We ran r2SCAN+rVV10 on a 4-atom Sn cluster on β-Si3N4(10-10) with 4.5 NH2 and 4.5 NH per nm² (lowest form found, unreacted with the surface) (remark: this method missed its lab check; may include a change of the surface itself) and found that its island binding energy per atom with respect to well-separated adatoms (> 0 if bound) is 1.20 eV, its detachment energy of one atom to an isolated adatom is 2.34 eV, its average binding energy per atom of the supported cluster, free-atom reference (positive = bound) is 2.64 eV and its dissociation energy into adsorbed 2-atom and 2-atom clusters is 2.18 eV.

We ran r²SCAN on a Zn atom (bonded to 4 O; 3.32 Å from the defect) at an O vacancy with one H 3.7 Å away (charge -1; as H on metal; the missing O was bonded to 2 Ga and 1 Zn; the metals nearest to the vacant site are Zn at 1.4 Å, In at 1.9 Å, Zn at 2.3 Å, Ga at 3.0 Å and Zn at 3.3 Å) in amorphous In-Ga-Zn-O (In:Ga:Zn = 1:1:2) (remark: such values missed their lab check; a learned potential made the glass; metals trap two of the electrons, and in HSE06 such forms are almost never as stable as charge +1) and found that its ⁶⁷Zn NMR quadrupolar coupling parameter C_Q is 26.2 MHz and its quadrupole asymmetry parameter η is 0.70.

When a PKA on the O sublattice of InGaZnO₄ (layered, Ga/Zn-ordered structure, axes b < a < c, bonded to 1 Ga and 3 In, 182-atom cell at 0 K, kicked along [-1 0.76 0.51], 20° from pointing at a bonded neighbour, on a line that passes 0.8 Å from the In atom 2.1 Å ahead, one trajectory after a recoil of 29.7 eV) is calculated with r2SCAN molecular dynamics (remark: may be off, as a trajectory didn't conserve energy well), the time to peak potential energy is 90.0 fs, the PKA displacement at the potential energy maximum is 4.29 Å, the shortest Ga-Ga interatomic distance in the supercell during the trajectory is 2.82 Å, the shortest Ga-In interatomic distance in the supercell during the trajectory is 2.79 Å, the shortest Ga-O interatomic distance in the supercell during the trajectory is 1.68 Å and the shortest Ga-Zn interatomic distance in the supercell during the trajectory is 2.79 Å.

We ran r2SCAN+rVV10 on Cl-doped HfS₂ (P3̅m1), 1.04% Cl_S, 3.1×10²⁰ cm⁻³ (charge-neutral periodic doped supercell of the layered bulk, at the pristine r2SCAN+rVV10 lattice parameters) (remark: not checked against measurements) and found that its mean lattice strain Δa/a on cell relaxation is -0.014 %, its Δc/c upon cell relaxation is 0.087 %, its lattice strain perpendicular to the c axis upon cell relaxation is -0.064 %, its linear lattice strain per unit dopant concentration is -0.45 Å^3 and its computed energy gap change attributable purely to doping-induced lattice strain is 0.000 eV.

When the reaction Rh(CH2CHCHCH2)(Cp)* → Rh(CH2CHCCH2)(Cp)* + H* on Rh(111) precovered with 7.6 CO per nm² (supercell area of 1.57 nm²) is calculated with harmonic transition-state theory on r2SCAN+rVV10//rev-vdW-DF2 (remark: the same calculation in rev-vdW-DF2 missed its lab check on clean surfaces' barriers; the slab's lower magnetic state isn't used; may be too fast, as any rise to the separated fragments isn't counted), the log10 γ (reaction probability per gas-phase collision with the surface, no blocking by the layer, 300 °C) is 0.0.

When the surface reaction CH₃OH* → CH₃O* + H* on the (211) face of iridium at an initial methylcyclopentadienyl (MeCp) coverage of 1.6 nm⁻² (supercell area of 1.82 nm²) is calculated with rev-vdW-DF2, the O-H bond length in the transition state (breaking bond) is 1.36 Å, the transition-state imaginary-mode wavenumber with immobile slab atoms, sign dropped is 1124 cm-1, the net Bader charge of the adsorbate at the transition state is -0.20 e and the ZPE correction to Ea,fwd is -0.20 eV.

When the etch step (*Si)2(*SiI)SiI + H2O(g) + H2O(g) → (*Si)2(*SiI)Si(OH) + HI(g) + H2O(g) (H2O replacing I, with a second H2O as the proton's relay) on I-terminated Si(100)-(2×1) (one I per dimer atom) (cell area 1.18 nm²) is calculated with HSE06-D3(BJ)//r2SCAN+rVV10 (remark: not checked against measurements; includes the strain of a crowded layer), the E_coads (both molecules before reaction, negative when bound) is -0.58 eV and the energy of the separated products relative to the separated reactants is 0.24 eV.

We ran TASK on r2SCAN geometries on InAlP2 (P-4m2) with Ge on 3.12% of the Al sites (3.4×10²⁰ cm⁻³) (ordered alloy, periodic array of neutral dopants, at the undoped r2SCAN lattice, no spin-orbit coupling) (remark: not checked against measurements; other states lie between the host-like edges; the band edge that is followed isn't the host's outermost in this method) and found that its computed shift in bandgap energy from the undoped to the doped crystal (host-like band edges) is -0.004 eV.